Calculated properties

When cubic Fe$_4$NaAs$_{12}$ (Im$\bar{3}$) is calculated with DFT (r2SCAN), the magnetic moment is 0.00 μB/atom. When tetragonal In$_2$CdSiAs$_4$ (I$\bar{4}$2m) is calculated with r2SCAN+rVV10, the magnetic moment is 0.00 μB/atom. When monoclinic NiTa$_2$O$_4$Se$_2$ (C2/m) is calculated with r2SCAN+rVV10, the magnetic moment is 0.00 μB/atom. We ran DFT (r2SCAN) on orthorhombic Ta$_3$N$_2$ (Pbcn) and found that its magnetic moment is 0.00 μB/atom. We ran DFT (r2SCAN) on CsNa2YBi2 (Pmc21) and found that its magnetic moment is 0.00 μB/atom. When orthorhombic RuTc$_5$Sb (Cmce) is calculated with DFT (r2SCAN), the magnetic moment is 0.00 μB/atom. When tetragonal ReK$_2$Cl$_2$F$_4$ (I4/mmm) is calculated with DFT (r2SCAN), the magnetic moment is 0.00 μB/atom. We ran DFT (r2SCAN) on rhombohedral Ta$_3$InN$_6$ (R3) and found that its magnetic moment is 0.00 μB/atom. We ran r2SCAN+rVV10 on hexagonal Bi$_5$Rh$_4$Ni (P$\bar{6}$m2) and found that its magnetic moment is 0.00 μB/atom. We ran DFT (r2SCAN) on cubic CuTi$_3$ (Pm$\bar{3}$n) (remark: the magnetic order is undecided) and found that its magnetic moment is 0.00 μB/atom. When LiIrP2 (P63/mmc) is calculated with HSEsol, the magnetic moment is 0.00 μB/atom. When trigonal CdLi$_2$Ge$_3$ (P3m1) is calculated with DFT (r2SCAN), the magnetic moment is 0.00 μB/atom. When tetragonal Fe$_4$Re (I4/mmm) is calculated with DFT (r2SCAN), the magnetic moment is 1.96 μB/atom. We ran DFT (r2SCAN) on triclinic In$_3$Cr$_5$Si$_2$ (P$\bar{1}$) and found that its magnetic moment is 0.00 μB/atom. When cubic Ti$_4$Fe$_3$CaO$_{12}$ (Im$\bar{3}$) is calculated with r2SCAN+U (remark: the magnetic order is undecided), the magnetic moment is 0.60 μB/atom. When monoclinic MnCaBa$_2$Se$_4$ (P2$_1$/m) is calculated with DFT (r2SCAN), the magnetic moment is 0.00 μB/atom.